First-principles data

[PBE+D3] CdHgSBr in No. 65: volume = 27.0 A^3/atom